DFT results

compound	symmetry	system	method	remark	site-exchange energy for two neighboring atoms [eV]
rhombohedral perovskite BiAlO3	-	interchange of one Al atom and one Bi atom, charge: 0	DFT (r2SCAN)	-	4.55
HfGeTe	P4/nmm	interchange of one Ge atom and one Te atom, charge: 0	DFT (r2SCAN)	-	2.84
ScCrC2	P6_3/mmc	interchange of one Cr atom and one Sc atom, charge: 0	DFT (r2SCAN)	-	2.42
CrIr3	Pm-3m	interchange of one Cr atom and one Ir atom, charge: 0	DFT (r2SCAN)	-	0.97
Mo2Ga2C	P63/mmc	Ga and Mo on each other's sites, charge: 0	DFT (r2SCAN)	ends as another defect, in which an exchanged atom lies far from the site that it was given	3.79
CaFe2O4-type SrY2O4	-	interchange of one Sr atom and one Y atom, charge: 0	DFT (r2SCAN)	-	1.43
YCr6Ge6	Amm2	Cr and Ge on each other's sites, charge: 0	DFT (r2SCAN)	-	1.95
Ga5P3Te3	Pmm2	interchange of one Ga atom and one Te atom, charge: 0	r2SCAN+rVV10	ends as another defect, in which an exchanged atom lies far from the site that it was given	2.04
ZrNi4In	F-43m	In and Zr on each other's sites, charge: 0	DFT (r2SCAN)	-	1.10
Cr2B	I4/mcm	interchange of one B atom and one Cr atom, charge: 0	DFT (r2SCAN)	-	3.78
α-ThSi2-type LaGe2	-	interchange of one Ge atom and one La atom, charge: 0	DFT (r2SCAN)	ends as another defect, in which an exchanged atom lies far from the site that it was given	4.88
CaGa4O7	C2/c	Ca and Ga on each other's sites, charge: 0	DFT (r2SCAN)	-	2.67
La3Pt2Zn2Ge4	Immm	Ge and Pt on each other's sites, charge: 0	DFT (r2SCAN)	-	0.08
B20 PdAl	-	interchange of one Al atom and one Pd atom, charge: 0	DFT (r2SCAN)	-	2.54
stannite Cu2ZnGeSe4	I-42m	interchange of one Cu atom and one Zn atom, charge: 0	DFT (r2SCAN)	-	0.11
LaCuAl3	I4mm	interchange of one Al atom and one Cu atom, charge: 0	DFT (r2SCAN)	-	0.21